DFT results

Calculations on AuCu2SiS4 (space group I-42m) with PET-MAD-S 1.6 (machine-learned potential) yield a formation enthalpy of -0.43 eV atom⁻¹. Calculations on Sr4SnTe5 (space group I4/mmm) (-1.5% [001] uniaxial strain) with WC yield a cell volume per atom of 34.9 A^3/atom. Calculations on Ba6S5Te (space group C2/m) with hybrid DFT (HSE06) yield a calculated Eg of 2.80 eV. Calculations on zinc metaborate (space group C2/c) with PBEsol+SOC yield a directionally averaged hole effective mass (harmonic mean) of 1.942 mₑ. With DFT (r2SCAN), we obtain for Cs2SeSO5 (space group P1) (remark: doubtful) a conduction-band effective mass of 3.11 mₑ. Calculations on KPSSe2 (space group Immm) with DFT-PBEsol (remark: doubtful) yield a conduction-band effective mass of 0.51 mₑ. With PET-OMat-S (machine-learned potential), we obtain for Sr4SbCl5 (space group Immm) a formation enthalpy of -2.24 eV atom⁻¹. With PET-OMAD-S (machine-learned potential), we obtain for Ti6PdIn (space group Pm-3) a formation enthalpy of -0.26 eV atom⁻¹.